Calculated properties

DFT-PBEsol gives TiCrRu5Ir (space group Amm2) a volume of 13.4 Å³/atom.
DFT-r2SCAN predicts that Ag1 Al1 Pd1 Pt1 (space group P4mm) has a bulk resistivity at room temperature of 4.1 μΩ-cm.
DFT-PBEsol gives CaTiIrIn (space group F-43m) a Poisson's ratio (Voigt–Reuss–Hill average) of 0.367, a polycrystalline longitudinal sound velocity of 4.337 km s⁻¹, a speed of sound (shear waves, polycrystal) of 1.988 km s⁻¹ and a θD from the mean sound velocity of 255.2 K.
OFR2 predicts that Ba1 Ca2 Ni4 Si4 Sr1 (space group I4mm) has a volume of 21.7 Å³/atom.
DFT-PBEsol gives Nb2 P1 Si1 (space group P4mm) (remark: without LO-TO splitting) a highest Γ-point phonon frequency of 365 cm^-1.
DFT-r2SCAN predicts that Al1 Ca1 Cu1 Y1 (space group F-43m) has a volume of 23.1 Å³/atom.
DFT-r2SCAN gives Mo1 Pd3 (space group P63/mmc) a D_calc of 11.60 g/cm3, an average nearest-neighbor distance of 2.696 Å, a unit-cell parameter a of 5.474 Å, a unit-cell edge length c of 4.582 Å and an average distance from Pd to its 12 nearest neighbors of 2.763 Å.
DFT-HSE06 gives ZnCdO2 (space group P4/mmm) (+3.6% uniaxial strain along [001]) (remark: doubtful) a theoretical E_gap of 0.81 eV.
DFT-r2SCAN predicts that HgZn4SeTe4 (space group Cm) (+0.75% biaxial strain in the (001) plane) (remark: without LO-TO splitting) has a highest Γ-point phonon frequency of 203 cm^-1.
DFT-r2SCAN predicts that Pb3 Se1 Sn2 Te4 (space group I4mm) (+1.2% uniaxial strain along [100]) (remark: without LO-TO splitting) has a highest Γ-point phonon frequency of 140 cm^-1.
DFT-PBEsol predicts that Co1 Fe1 V1 Zn1 (space group F-43m) has a bulk modulus B0 of 235 GPa.
MACE-MPA-0 (machine-learned potential) predicts that Cu1 Y4 Zn1 (space group P4/mmm) has a wavenumber of the lowest-lying optical phonon at the Brillouin zone centre (negative if imaginary) of 57.90 cm^-1.